Computed values

According to r2SCAN, the BeCoTa4(332) surface (P4/mcc) (without spin polarization) has a work function of 4.4 eV.